Simulation summary

Task: estimate the GGA-PBEsol result for F substituting for Ti in TiSi2 (Cmcm, No. 63) (remark: not checked against measurements; a host atom left its site as it relaxed).
Answer: relative formation energy of F (most stable site = 0) under extreme Ti-rich conditions, at which a native defect forms at no energy cost 2.66 eV, relative formation energy of F (most stable site = 0) under extreme Si-rich conditions, at which a native defect forms at no energy cost 0.00 eV and ΔEf relative to the most stable F site (midpoint chemical potentials) 0.77 eV

Q: What does GGA-PBEsol give for fluorine displaced off-center from the tantalum lattice site in Ta (Im-3m, No. 229) (remark: not checked against measurements)?
A: The relative formation energy of F (most stable site = 0) is 1.09 eV.

Q: What does r²SCAN give for the F interstitial in CoSi (P213, No. 198) (remark: not checked against measurements; it's magnetic in only some functionals)?
A: The relative formation energy of F (most stable site = 0) under extreme Co-rich conditions, at which a native defect forms at no energy cost is 2.27 eV, the relative formation energy of F (most stable site = 0) under extreme Si-rich conditions, at which a native defect forms at no energy cost is 2.51 eV and the ΔEf relative to the most stable F site (midpoint chemical potentials) is 1.67 eV.

Task: estimate the r²SCAN result for the F interstitial in CoSi2 (Fm-3m, No. 225) (remark: not checked against measurements).
Answer: relative formation energy of F (most stable site = 0) under extreme Co-rich conditions, at which a native defect forms at no energy cost 0.99 eV, relative formation energy of F (most stable site = 0) under extreme Si-rich conditions, at which a native defect forms at no energy cost 1.93 eV and ΔEf relative to the most stable F site (midpoint chemical potentials) 1.46 eV

Task: estimate the RPBE result for the F interstitial in Au (Fm-3m, No. 225) (remark: not checked against measurements).
Answer: relative formation energy of F (most stable site = 0) 0.73 eV

Task: estimate the GGA-PBEsol result for interstitial F in W (Im-3m) (remark: not checked against measurements).
Answer: relative formation energy of F (most stable site = 0) 0.63 eV

Q: What does GGA-PBEsol give for the F interstitial in Al3Nb (I4/mmm, No. 139) (D022 structure) (remark: not checked against measurements)?
A: The relative formation energy of F (most stable site = 0) under extreme Al-rich conditions, at which a native defect forms at no energy cost is 2.48 eV, the relative formation energy of F (most stable site = 0) under extreme Nb-rich conditions, at which a native defect forms at no energy cost is 0.00 eV and the ΔEf relative to the most stable F site (midpoint chemical potentials) is 0.94 eV.

Q: What does RPBE give for the F interstitial in MoSi2 (I4/mmm, No. 139) (remark: not checked against measurements)?
A: The relative formation energy of F (most stable site = 0) under extreme Mo-rich conditions, at which a native defect forms at no energy cost is 3.48 eV, the relative formation energy of F (most stable site = 0) under extreme Si-rich conditions, at which a native defect forms at no energy cost is 4.09 eV and the ΔEf relative to the most stable F site (midpoint chemical potentials) is 2.14 eV.

Task: estimate the r²SCAN result for F on Al's site in RhAl (Pm-3m) (remark: not checked against measurements).
Answer: relative formation energy of F (most stable site = 0) under extreme Rh-rich conditions, at which a native defect forms at no energy cost 0.00 eV, relative formation energy of F (most stable site = 0) under extreme Al-rich conditions, at which a native defect forms at no energy cost 2.92 eV and ΔEf relative to the most stable F site (midpoint chemical potentials) 1.28 eV

Task: estimate the RPBE result for fluorine displaced off-center from the nickel lattice site in Ni2Si (Pnma, No. 62) (the 4c Ni site whose nearest neighbor is Si at 2.29 Å) (remark: not checked against measurements).
Answer: relative formation energy of F (most stable site = 0) under extreme Ni-rich conditions, at which a native defect forms at no energy cost 0.70 eV, relative formation energy of F (most stable site = 0) under extreme Si-rich conditions, at which a native defect forms at no energy cost 0.00 eV and ΔEf relative to the most stable F site (midpoint chemical potentials) 0.00 eV

Task: estimate the r²SCAN result for the F interstitial in Al3Sc (Pm-3m, No. 221) (remark: not checked against measurements).
Answer: relative formation energy of F (most stable site = 0) under extreme Al-rich conditions, at which a native defect forms at no energy cost 0.91 eV, relative formation energy of F (most stable site = 0) under extreme Sc-rich conditions, at which a native defect forms at no energy cost 0.42 eV and ΔEf relative to the most stable F site (midpoint chemical potentials) 0.00 eV

Task: estimate the GGA-PBEsol result for the F interstitial in Al3Zr (I4/mmm, No. 139) (D023 structure) (remark: not checked against measurements).
Answer: relative formation energy of F (most stable site = 0) under extreme Al-rich conditions, at which a native defect forms at no energy cost 1.22 eV, relative formation energy of F (most stable site = 0) under extreme Zr-rich conditions, at which a native defect forms at no energy cost 0.00 eV and ΔEf relative to the most stable F site (midpoint chemical potentials) 0.00 eV